DFT results

Task: estimate the r2SCAN on r2SCAN+rVV10 geometries result for HfS₂ in space group P-3m1 doped to 6.2×10²⁰ cm⁻³ with Re on the Hf sublattice (4.17% of sites) (layered bulk, periodic dopants (q = 0), undoped r2SCAN+rVV10 cell, w/o SOC) (remark: not checked against measurements).
Answer: host-core-aligned shift of the valence band maximum (VBM) with doping 0.000 eV, spectral weight retained by the valence band edge 95 %, Re contribution to the valence band maximum 1.1 %, energy of the minority-spin valence band edge relative to the majority-spin edge 0.012 eV, change in CBM energy due to doping, with the host atom cores as reference -0.051 eV and unfolded weight at the conduction band edge Ec 64 %

Task: estimate the HSE06 on r2SCAN geometries result for germanium-doped cubic BN (space group F-43m), 6.25% B-site substitution, 5.3×10²¹ cm⁻³ (periodic dopants in charge state q = 0, undoped lattice parameters from r2SCAN, w/o SOC) (remark: not checked against measurements).
Answer: host-core-aligned shift of the valence band maximum (VBM) with doping -0.152 eV, spectral weight retained by the valence band edge 96 %, Ge contribution to the valence band maximum 1.9 %, change in CBM energy due to doping, with the host atom cores as reference -0.584 eV, unfolded weight at the conduction band edge Ec 97 % and fraction of the conduction band edge state on germanium 16 %

Q: What does HSE06 on r2SCAN geometries give for Ti-doped ZnO (P63mc, 6.25% of Zn sites substituted, 2.6×10²¹ cm⁻³) (periodic neutral dopants, r2SCAN lattice of the undoped material, dopant site symmetry m, SOC not included) (remark: not checked against measurements; another form is close in energy, and other methods may prefer it)?
A: The host-core-aligned shift of the valence band maximum (VBM) with doping is -0.039 eV, the spectral weight retained by the valence band edge is 75 %, the Ti contribution to the valence band maximum is 0.2 %, the change in CBM energy due to doping, with the host atom cores as reference is -0.226 eV, the unfolded weight at the conduction band edge Ec is 96 % and the fraction of the conduction band edge state on titanium is 1.8 %.

Q: What does TASK on r2SCAN geometries give for GaN (P63mc) with Pb on 1.39% of the Ga sites (6.1×10²⁰ cm⁻³) (periodic array of neutral dopants, at the undoped r2SCAN lattice, no spin-orbit coupling) (remark: not checked against measurements)?
A: The host-core-aligned shift of the valence band maximum (VBM) with doping is 0.001 eV, the spectral weight retained by the valence band edge is 98 %, the Pb contribution to the valence band maximum is 0.3 % and the energy of the minority-spin valence band edge relative to the majority-spin edge is 0.024 eV.

Q: What does LAK on r2SCAN geometries give for 4H-SiC (P63mc) with S on 6.25% of the C sites (3.0×10²¹ cm⁻³) (periodic array of neutral dopants, site beside 4 Si (hexagonal), at the undoped r2SCAN lattice, site symmetry 3m, no spin-orbit coupling) (remark: not checked against measurements; the structure may be peculiar to so small a cell; another form is close in energy, and other methods may prefer it)?
A: The host-core-aligned shift of the valence band maximum (VBM) with doping is -0.094 eV, the spectral weight retained by the valence band edge is 96 % and the S contribution to the valence band maximum is 13 %.

Q: What does HSE06 on r2SCAN geometries give for P-4m2 GaAlAs₂ with 6.8×10²⁰ Cd atoms/cm³ occupying 6.25% of the Ga positions (ordered alloy, periodically repeated neutral dopants, lattice constants fixed at the undoped r2SCAN values, no SOC) (remark: not checked against measurements)?
A: The host-core-aligned shift of the valence band maximum (VBM) with doping is 0.133 eV, the spectral weight retained by the valence band edge is 92 %, the Cd contribution to the valence band maximum is 3.2 %, the change in CBM energy due to doping, with the host atom cores as reference is 0.074 eV, the unfolded weight at the conduction band edge Ec is 88 % and the fraction of the conduction band edge state on cadmium is 0.4 %.

Task: estimate the LAK on r2SCAN geometries result for GaAlAs₂ in the P-4m2 structure with 12.5% C occupancy of the Ga sublattice (1.4×10²¹ cm⁻³) (ordered alloy, periodically repeated neutral dopants, lattice constants fixed at the undoped r2SCAN values, no SOC) (remark: not checked against measurements; its carriers are neither clearly free nor bound).
Answer: host-core-aligned shift of the valence band maximum (VBM) with doping -0.015 eV, spectral weight retained by the valence band edge 93 %, C contribution to the valence band maximum 1.0 % and energy of the minority-spin valence band edge relative to the majority-spin edge 0.025 eV

Task: estimate the DFT (r2SCAN) result for In2O3 (Ia-3) with Mn on 3.12% of the In sites (9.5×10²⁰ cm⁻³) (periodic array of neutral dopants, site beside 6 O, at the undoped r2SCAN lattice, site symmetry 2, no spin-orbit coupling) (remark: not checked against measurements; another form is close in energy, and other methods may prefer it).
Answer: host-core-aligned shift of the valence band maximum (VBM) with doping 0.013 eV, spectral weight retained by the valence band edge 85 %, Mn contribution to the valence band maximum 1.6 %, energy of the minority-spin valence band edge relative to the majority-spin edge 0.027 eV, change in CBM energy due to doping, with the host atom cores as reference 0.077 eV and unfolded weight at the conduction band edge Ec 98 %

Q: What does TASK on r2SCAN geometries give for P-4m2 Si₃Ge with 3.8×10²⁰ Bi atoms/cm³ occupying 3.12% of the Ge positions (ordered alloy, periodically repeated neutral dopants, lattice constants fixed at the undoped r2SCAN values, no SOC) (remark: not checked against measurements)?
A: The host-core-aligned shift of the valence band maximum (VBM) with doping is -0.015 eV, the spectral weight retained by the valence band edge is 100 %, the Bi contribution to the valence band maximum is 1.4 %, the change in CBM energy due to doping, with the host atom cores as reference is -0.164 eV, the unfolded weight at the conduction band edge Ec is 88 % and the fraction of the conduction band edge state on bismuth is 7.8 %.

Q: What does DFT (r2SCAN) give for bulk Ge (Fd-3m) containing Ti_Ge defects at a site fraction of 0.781% (3.4×10²⁰ cm⁻³) (periodic neutral impurities, r2SCAN lattice of the undoped host, spin-orbit coupling neglected, conduction band minimum taken at the L point) (remark: not checked against measurements)?
A: The host-core-aligned shift of the valence band maximum (VBM) with doping is -0.075 eV, the spectral weight retained by the valence band edge is 92 %, the Ti contribution to the valence band maximum is 4.3 %, the change in CBM energy due to doping, with the host atom cores as reference is 0.035 eV, the unfolded weight at the conduction band edge Ec is 93 % and the fraction of the conduction band edge state on titanium is 0.2 %.

Q: What does DFT (r2SCAN) give for AlSb (F-43m) at a substitutional C doping level of 2.7×10²⁰ cm⁻³ (Sb-site dopant fraction x = 1.56%) (periodic impurity array (q = 0), undoped r2SCAN+rVV10 latt. params., w/o SOC) (remark: not checked against measurements)?
A: The host-core-aligned shift of the valence band maximum (VBM) with doping is 0.025 eV, the spectral weight retained by the valence band edge is 98 %, the C contribution to the valence band maximum is 0.4 %, the change in CBM energy due to doping, with the host atom cores as reference is -0.012 eV, the unfolded weight at the conduction band edge Ec is 75 % and the fraction of the conduction band edge state on carbon is 3.7 %.

Task: estimate the LAK on r2SCAN geometries result for InP (F-43m) at a substitutional N doping level of 6.1×10²⁰ cm⁻³ (P-site dopant fraction x = 3.12%) (periodic impurity array (q = 0), undoped r2SCAN+rVV10 latt. params., w/o SOC) (remark: not checked against measurements).
Answer: host-core-aligned shift of the valence band maximum (VBM) with doping -0.021 eV, spectral weight retained by the valence band edge 97 %, N contribution to the valence band maximum 1.5 %, change in CBM energy due to doping, with the host atom cores as reference -0.475 eV, unfolded weight at the conduction band edge Ec 64 % and fraction of the conduction band edge state on nitrogen 5.0 %